DFT results

Crystal	Symmetry	Case	Theory	Directionally averaged hole effective mass (harmonic mean) [m_e]	Energy difference ΔE with respect to the unstrained lattice [meV per atom]	Average in-plane stress (tensile positive) [GPa]
SiSe2	P-3m1	+1.5% biaxial strain in the (0001) plane	r²SCAN+D3(BJ)	0.423	5.962	2.877